First-principles data

According to WC, cubic SnZrBa2O6 in Fm-3m, cubic (remark: doubtful: the cell and its end members may not have kept one structure) has an E_mix (ref. BaSnO3 and BaZrO3, both Pm-3m) of -33.90 meV per atom.